Calculated properties

Within r2SCAN, the (101̄4) surface plane of Pb₄Zr₃GeO₁₂ [R3m] is found to have a surface energy of 0.99 J/m².

The (211) surface plane of cuprite (Cu₂O) was studied in r2SCAN (remark: may be polar), where its surface energy equals 1.12 J/m².

Within PBEsol, the (112̄2) surface plane of W₂ReC₃ [P6̄2c] is found to have a surface energy of 4.03 J/m².

The (0001) surface plane of K₂Mg₂Zn₁₅ [R3̄m] was studied in r2SCAN, where its surface energy equals 0.66 J/m².